Simulation summary

| Crystal | Case | Functional | Remark | Binding energy (positive if bound) relative to interstitial H 6.8 Å into the Si (Fermi level at the VBM of Si0.75Ge0.25) [eV] | Binding energy (positive if bound) relative to interstitial H 6.8 Å into the Si (Fermi level at mid-gap of Si0.75Ge0.25) [eV] | Binding energy (positive if bound) relative to interstitial H 6.8 Å into the Si (Fermi level at the CBM of Si0.75Ge0.25) [eV] |
|---|---|---|---|---|---|---|
| N on Si's site with added H near the interface of pseudomorphic Si0.75Ge0.25 on Si(001) | located in Si, interface 1 at a distance of 0.3 Å | HSE06 | one site in one model; not checked against measurements | 1.68 | 2.27 | 1.64 |